Simulation summary

formula; system; theory; remark; result
vitreous ZrSiO4; one He atom, passing through a ring of 2 Zr, 4 Si and 6 O at one periodic cell's bottleneck, centred 1.8 Å from the nearest atom of the undisturbed structure, closest contact 2.10 Å between He of the gas and O of the glass; r2SCAN+rVV10; a learned potential made the glass; "length of the hop over the barrier 5.3 Å; largest net move of an atom of the glass in the hop over the barrier 0.3 Å; barrier of that single hop from its shallower side (at coarser settings) 0.66 eV; barrier of that single hop from its deeper side (at coarser settings) 0.86 eV"
gaseous SnF4(thf)⁻; doublet, in loosely held pieces, anion of: tetrafluoro(tetrahydrofuran)tin; ωB97X-D3(BJ); -; "shortest Sn-F distance 1.953 Å; Sn-O distance 5.321 Å"
amorphous multicomponent oxide with In, Ga and Zn cations in a mole ratio of 2:3:1; "Ga atom (bonded to 4 O; 3.21 Å from the defect) at interstitial H (charge -1; as a hydroxyl; nearest metals Ga at 2.5 Å, In at 2.5 Å, Ga at 2.6 Å, Ga at 3.0 Å and Ga at 3.0 Å)"; r2SCAN meta-GGA; "not checked against measurements; a learned potential made the glass; it may ionize in a larger cell; metals trap two of the electrons, and in HSE06 such forms are almost never as stable as charge +1; without the cell's charged background, about 0.2 eV higher per unit of positive charge; with the core hole its sign may differ"; "initial-state Ga 1s binding-energy shift (relative to its element's mean in the defect-free film) 0.30 eV; initial-state Ga 1s binding-energy shift (relative to the same atom without the defect) -0.07 eV"
non-crystalline Al2O3 with 7.2 surface OH groups per square nanometer; reaction OH* + HCOOH → O2CH* + H2O, A = 1.11 nm² per cell; ωB97M-V//r2SCAN+rVV10; "r2SCAN+rVV10 missed its lab check on barriers; includes a surface proton's move; one patch of a glass that a learned potential made; the slab has a lower form"; activation barrier (from the adsorbed state) 0.07 eV
elementary step CH2CH(O)CH2NC* → CH2CHCH2NC* + O* on the Ni-terminated (100) surface of δ-Ni2Si (axes b < a < c); -; rev-vdW-DF2; -; "C-O distance in the transition state (breaking bond) 1.93 Å; magnitude of the transition state's imaginary frequency (rigid slab) 432 cm-1; net Bader charge on the adsorbate in the transition state -1.28 e; zero-point correction to the forward barrier -0.06 eV"
Si; Cr at an interstitial site, net spin moment: 5 μB for charge +1, 4 μB for charge 0; r2SCAN meta-GGA; such energies were too low in their lab check; "vertical photoionization energy (electron release from charge 0) 0.08 eV; vertical emission energy if radiative (hole capture at charge 0) 0.70 eV; vertical photoionization energy (hole release from charge +1) 0.75 eV"
the reaction CNC* → CN* + C* on Ni(111); -; r2SCAN+rVV10//rev-vdW-DF2; not checked against measurements; reaction energy (each species adsorbed separately) -0.66 eV
Ti(NMe2)4 adsorbed on Ge(100)-(2×1), with one Cl on each dimer atom; intact molecule, surface coverage 0.78 nm^-2; RPBE-D3//r2SCAN+rVV10; "not checked against measurements; the gap nearly closes, so it's sensitive to the cell and method; at best metastable, as a reacted form is lower in r2SCAN+rVV10"; adsorption energy (negative if bound) -0.58 eV